First-principles data

formula, space group, case, theory, remark, result
Zn3SSe2 (010), "Cc, #9", 17.6 Å slab, PET-OMat-S (machine-learned potential), -, surface energy 0.35 J m⁻²
TiCuAl, Amm2, -, PBEsol, -, mean density of states in a window of roughly ±0.4 eV centred on E_F 0.835 states/eV per atom; spin polarisation near the Fermi level -3.06 %; maximum site-projected spin moment 0.888 μB
Mg4CdHgZn2Se8, "Pm, #6", -, MACE-MPA-0 (machine-learned potential), -, average volume per atom 27.1 Å³/atom
TaRhCoZn, "F-43m, #216", -, PBEsol, -, computed E_g 0.00 eV
FeCuO, P4/nmm, "sheet, 1 layer", HISS, not the ground state, computed E_g 0.00 eV
Mg3CuAl3Ge2 (10-10), "P-62m, #189", 5.8 Å slab, r2SCAN+D3(BJ), -, mean density of states in a window of roughly ±0.2 eV centred on E_F 0.535 states/eV per atom
Pt2CuZn (11-20), "R-3m, #166", 5.5 Å slab, r2SCAN+SOC, -, work function Φ 4.76 eV
IrPt, "P4/nmm, #129", "Va_Pt^0, 32-atom supercell, Pt-rich conditions", LDA, doubtful: it includes the strain energy of another functional's geometry, formation energy 2.15 eV
TaW2Mo4, "Cm, #8", -, PBEsol, -, lowest zone-center optical phonon frequency (negative if imaginary) 112.4 cm⁻¹
HgZn3SSe3, "P1, #1", "I_Se (next to 4 Zn), 1 out of 12", LDA, -, computed max. energy gap near E_F 0.303 eV; computed energy separation between the highest filled and lowest empty states 0.000 eV
Pd2AuAgSn4, P2/m, "neutral Au-on-Ag antisite, 32-atom cell, from the pure elements", r2SCAN+SOC, doubtful: it includes the strain energy of another functional's geometry, formation energy -0.53 eV
CaBi, P63/mmc, -, PBEsol, -, enthalpy of formation -0.80 eV per atom
KPb2C2O6F, "P63/mmc, #194", "two-dimensional (2D) nanosheet, 2-layer stack", LDA, -, valence band maximum below the vacuum level 5.57 eV
Li3BrI2, "Imm2, #44", "Te_I, 1 out of 18", r2SCAN+rVV10, -, cell spin magnetic moment 1 μB; maximum site-projected spin moment 0.483 μB
Au4In2Sb (0001), "R-3m, #166", 13.2 Å slab, r²SCAN, -, average nearest-neighbour interatomic distance 2.793 Å; film thickness measured between the outermost atomic centers 10.80 Å; separation of the closest pair of atoms 2.751 Å
VNiGe, "P21/m, #11", -, PET-OMat-S (machine-learned potential), -, average volume per atom 12.8 Å³/atom